Formula, Symmetry, Method, Remark, Result
V2CoHgO7, "C2, #5", HSE, -, calculated minimum direct band gap 2.87 eV; calculated band gap with SOC 2.85 eV
SnBiAgS3, "P21/m, #11", HSE, -, calculated minimum direct band gap 1.60 eV; calculated band gap with SOC 1.25 eV; calculated minimum direct band gap with spin-orbit coupling 1.25 eV
NdBrCl2, "P21/m, #11", HSE, 4f levels left out, calculated minimum direct band gap 4.97 eV
Ga2NaCsCl8, "R-3, #148", HSE, -, calculated minimum direct band gap 6.13 eV; calculated band gap with SOC 6.09 eV